Simulation summary

Crystal  System  Functional  Remark  Result
amorphous Al2O3 with 7.2 OH groups/nm²  surface O atom (bonded to H and Al, and to In of the adsorbate; 0.1 Å below the adsorbate-free surface's top heavy atom) beside reacted InMe3 (split into C2H6In (on O) and CH3 (on Al)), θ = 0.90 nm⁻²  r²SCAN+rVV10  one small patch, and a learned potential made the glass; the surface is metastable, as it has a lower form; other products may be lower  interatomic distance between bonded O and H atoms 0.96 angstrom; interatomic distance between bonded O and Al atoms 1.76 angstrom; O(surface)-In(adsorbate) bond distance 2.30 angstrom
clean Mo(110)  O atom (bonded to H and C, and to Mo of the surface; donating an H bond to O) of intact adsorbed acetylacetone (enol), θ = 0.89 nm⁻²  r²SCAN+rVV10  -  interatomic distance between bonded O and H atoms 1.00 angstrom; interatomic distance between bonded O and C atoms 1.45 angstrom; r(O_ads–Mo_surf) 2.22 angstrom; H···O distance of the donated hydrogen bond 1.65 angstrom; height h above the top non-H atom of the adsorbate-free slab 2.2 angstrom
gaseous water (H2O)  O atom (bonded to 2 H), isolated molecule  r²SCAN+rVV10  -  interatomic distance between bonded O and H atoms 0.96 angstrom
fluorinated wurtzite ZnO(10-10), with 11.9 F per nm²  surface O atom (bonded to H and 2 Zn; 1.7 Å below the adsorbate-free surface's top heavy atom) beside reacted HCOOH (split into CHO2 (on Zn) and H (on O)), θ = 0.75 nm⁻²  r²SCAN+rVV10  the surface is metastable, as it has a lower form; other products may be lower  interatomic distance between bonded O and H atoms 0.97 angstrom; smallest bond length d(O–Zn) 1.90 angstrom; distance from O to its farthest bonded Zn neighbor 2.01 angstrom